Simulation summary

- MoW2Mn6Si3 (C2/m): SCAN (remark: doubtful: it includes the strain energy of another functional's geometry) formation enthalpy -0.14 eV atom⁻¹
- monoclinic ordered In0.2Al0.8As0.6Sb0.4(010) slab (No. 8), thickness t = 6.3 Å: HSE06 valence band maximum below the vacuum level 5.55 eV
- Mo3RuCo2Si3 (P3m1), Ni substituting for Si (next to 3 Co, 3 Mo, 1 Ru and 3 Si), 1 in 12: r2SCAN substitutional energy 2.00 eV
- hexagonal CScTeY(11-20) slab (No. 186), thickness t = 7.3 Å: r2SCAN average nearest-neighbor distance ⟨d_NN⟩ 2.396 angstrom, z_max − z_min of the slab's atomic positions 7.631 angstrom, closest atom–atom distance 2.133 angstrom
- AlIn2N2Sb (Cm): PBEsol bulk modulus K 95 GPa
- rhombohedral Fe2MnNi2(0001) slab (No. 166), thickness t = 8.0 Å: LDA (remark: doubtful: it includes the strain energy of another functional's geometry) surface formation energy 2.76 J/m²
- monoclinic ordered ZrS0.5SeTe0.5 (No. 8), ultrathin sheet, N = 2 layers: TM (remark: doubtful) electron work function 5.10 eV
- rhombohedral BiCuSr (No. 160), Cu-site Ag (7-fold site), 1 of 8 replaced: HSE06 DOS near E_F (about ±0.4 eV) 0.091 states/eV per atom
- CuO4Sn3, O-site F (next to 4 Sn) in a sheet, 1 of 16 replaced: r2SCAN+rVV10 DOS near E_F (about ±0.4 eV) 0.145 states/eV per atom
- cubic CaSe8Y6 (No. 225), neutral Y vacancy defect, 60-atom simulation cell, with respect to the elemental phases: PBEsol (remark: doubtful) formation energy E_f 1.51 eV
- Hf2ZnC (R-3m), (11-20) surface, 9.7 Å film: HSE06 DOS near E_F (about ±0.2 eV) 0.475 states/eV per atom
- WNbS4 (P-6m2), neutral Nb vacancy, 24-atom cell, from the pure elements: rev-vdW-DF2 formation energy E_f 5.55 eV
- BaCdBiF, (100) film, about 9 Å thick (on the ordered crystal's own axes), with P for the outermost Bi: HISS EA 1.62 eV
- tetragonal AsLaPdRhSb (No. 129), neutral C interstitial, 30-atom supercell: r2SCAN DOS near E_F (about ±0.4 eV) 0.422 states/eV per atom
- monoclinic CdI3 (No. 5), I-site Cl (site 2 of 4), 1 of 36 replaced: r2SCAN+D3(BJ) calculated maximum gap around the Fermi energy 1.759 eV, calculated energy separation between the highest filled and lowest empty states 1.759 eV
- trigonal CaCl6CsSb(11-20) slab (No. 149), thickness t = 14.0 Å: optPBE-vdW valence band maximum below the vacuum level 6.88 eV
- Ga2Sc2Zr, (101)-oriented film, film thickness ~12 Å, plane indexed on the ordered lattice, In replacing the outermost Ga atoms: HSE06 electron work function 3.53 eV
- monoclinic K2S4SrZn2 (No. 12), S-site Se (3-fold site), 1 of 24 replaced: HSEsol calculated maximum gap around the Fermi energy 3.083 eV, calculated energy separation between the highest filled and lowest empty states 3.083 eV
- double hexagonal close-packed FeH(11-20) slab, thickness t = 6.5 Å: r2SCAN electron work function 3.80 eV
- orthorhombic BCuSc(100) slab (No. 63), thickness t = 3.4 Å: HSE06 electron work function 3.30 eV
- rhombohedral Ge3Te4 (No. 166), Ge-site Sn (site 1 of 2), 1 of 12 replaced: r2SCAN+rVV10 ⟨d⟩ from the doped site to its 6 NNs 2.958 angstrom
- rhombohedral In3MgSr4 (No. 166): PET-MAD-S 1.6 (machine-learned potential) volume per atom 34.0 Å^3/atom
- tetragonal Co4GaMn3(100) slab (No. 139), thickness t = 7.9 Å: HSE06 DOS near E_F (about ±0.2 eV) 0.227 states/eV per atom, spin polarization P close to the Fermi level 26.59 %, largest single-site spin moment (m_max) 3.989 μ_B
- Zr3Ta2AlC2 (P3m1), neutral Zr vacancy (site 2 of 3), 32-atom cell, from the pure elements: PBEsol formation energy E_f 5.59 eV
- orthorhombic ordered Zr0.75Hf0.25O2 (No. 25), neutral native Hf interstitial, 24-atom supercell: PBEsol maximum atomic displacement in the host lattice 0.287 angstrom
- ZrMnRh2 (P4/mmm), neutral Rh-on-Mn antisite, 32-atom cell: PBEsol (remark: not the ground state) DOS near E_F (about ±0.4 eV) 0.608 states/eV per atom, spin polarization P close to the Fermi level 8.55 %, total spin moment per cell 31.63 μ_B
- MgNi2Si2 (I4/mmm): LDA DOS near E_F (about ±0.4 eV) 0.476 states/eV per atom
- antiperovskite Cu3NPd, Pd-site Pb, 1 of 8 replaced: LDA DOS near E_F (about ±0.4 eV) 0.205 states/eV per atom
- rhombohedral ordered Cd0.6Zn0.4Se0.2Te0.8 (No. 160): OFR2 (remark: doubtful: it includes the strain energy of another functional's geometry) formation enthalpy -0.50 eV atom⁻¹
- orthorhombic N8Sc7Y (No. 47): HSE06 calculated maximum gap around the Fermi energy 0.902 eV, calculated energy separation between the highest filled and lowest empty states 0.902 eV
- Ge2SeTe (Cm), (010) surface, 10.1 Å film: HSE06 calculated band-gap energy 1.09 eV
- trigonal La3N2S(11-20) slab (No. 164), thickness t = 7.6 Å: r2SCAN electron work function 2.64 eV